DFT results

According to r2SCAN+D4, a freestanding sheet of BiSb3Se2Te4 (#8) (thickness of 2 layers) (remark: doubtful) has an ionization potential of 4.85 eV.
At the DFT (LDA) level, vanadium substituting for Ti in 1T-titanium disulfide (#164) (+1% biaxial strain in the (0001) plane, 1/9 doping) (remark: doubtful: the moment doesn't fit the electron count, so bands are partly filled on this k-mesh) shows a net spin moment of the cell of 0.745 μB and a largest spin moment on one atom of 0.595 μB.
According to MACE-MPA-0+D3(BJ) (machine-learned potential), the (11-20) surface plane of AlGaN2 (#156) (t_film = 7.9 Å) has a surface energy of 2.23 J/m².
At the PBE+D3(BJ) level, the (110) surface plane of CdAg2Li (#225) (t_film = 9.1 Å) shows a work function of 3.92 eV.